Calculated properties

When a Zn atom (bonded to 3 O at 1.87 to 1.95 Å) in low-density amorphous InGaZnO₄ (4.75 g/cm³) (pristine structure from quench run 4) is calculated with r2SCAN meta-GGA (remark: such values missed their lab check; a learned potential made the glass), the quadrupole coupling C_Q of ⁶⁷Zn is 48.4 MHz and the field-gradient asymmetry η is 0.38.